DFT results

Formula, Symmetry, System, Method, Median free path (heat carriers) [nm], Median speed (heat carriers) [km/s], Median lifetime (heat carriers) [ps]
CaZn2P2, P-3m1, at 600 K, r2SCAN, 22, 3.1, 6.7